DFT results

| Compound | Space group | Method | Result |
|---|---|---|---|
| UTc3C | Pm-3m | DFT-PBEsol | volume 14.0 Å³ per atom |
| Li6NiZn2Si3 | Imm2 | DFT (r2SCAN) | ratio of the second-greatest to the greatest of the three principal plasma energies 0.95 |
| LiCu2Sn | P6_3/mmc | r2SCAN+rVV10, from the Fermi surface | mean plasma frequency 6.09 eV |
| Sr4Se3S | R-3m | r2SCAN+rVV10 | net moment 0.00 μB per atom |
| LiTi2Rh4In | P4/mmm | DFT (r2SCAN) | logarithmic mean energy of the phonons that couple in r2SCAN 17.9 meV; product of λ and the phonons' mean square energy 43 meV² |
| BaSiN2 | I-42d | DFT (r2SCAN) | static permittivity 24.1 |
| KBr2Cl | P2/m | PBE0 | net moment 0.00 μB per atom |
| WSi2N4 | R3m | DFT (r2SCAN) | electronic permittivity by r2SCAN 6.49 |